Simulation summary

La2MnSb4 (P-4m2) / r2SCAN+rVV10 / density ρ 6.68 g cm⁻³ / energy above the lowest-energy combination of other phases 36 meV/atom / cohesive energy per atom 4.22 eV/atom / DOS(E_F) 0.33 per eV per atom
triclinic Hf11 N12(1-20) surface (P-1) / PBEsol / E_surf 1.84 J/m^2
monoclinic Al3 Fe8(51-1) surface (C2/m), slab: large / RPBE / adsorption energy of COOH calculated with the RPBE functional -0.99 eV / adsorption energy of HCOO calculated with the RPBE functional -1.35 eV / DFT-RPBE adsorption energy of COOH relative to that of HCOO 0.361 eV
orthorhombic Mo1 Ru1 (Cmmm) / r²SCAN / net magnetization 0.00 μB per atom
orthorhombic Bi1 In1 S2 Se1 (Pnma) / HSE06 / mean atomic volume 26.0 Å³ per atom
monoclinic Al2 Fe3 Ge1(10-1) surface (C2/m) / r2SCAN+rVV10 / electron work function 4.70 eV
monoclinic As4 Zr7 (C2/m) / r²SCAN / E_f -1.13 eV/atom
cubic Mo1 Na2 O4(100) surface (Fd-3m) / r²SCAN / E_surf 0.52 J/m^2
hexagonal Ru7 Ta1(0001) surface (P-6m2) / RPA, on RPBE's structures / CO adsorption energy (RPA) -1.67 eV
L12 Cu3Au(111) surface / the study of adsorption in BEEF-vdW (on RPBE's structures) / standard deviation of the sulfur adsorption energy over the BEEF-vdW ensemble 0.17 eV
orthorhombic As1 Cu1 Te1(312) surface (Pnma) / r2SCAN+rVV10 / electron work function 5.14 eV
orthorhombic Ba1 Co1 Nd2 O5 (Immm), species: H2 H2O / r2SCAN+U / energy released on H2 uptake 1.38 eV per molecule / H2 mass uptake (step 1) 0.36 % / energy released on H2O uptake 1.28 eV per molecule / H2O mass uptake (step 1) 6.4 %